Simulation summary

low-density a-InGaZnO4 model with ρ = 4.75 g·cm⁻³, O atom (bonded to 3 In; 2.70 Å from the defect) at interstitial H (charge +1; as a hydroxyl; nearest metals In at 2.6 Å, In at 2.6 Å, Zn at 2.8 Å, In at 2.8 Å and Zn at 3.0 Å) / HSE06 on r2SCAN geometries (remark: such values missed their lab check; a learned potential made the glass) / C_Q(¹⁷O): 4.47 MHz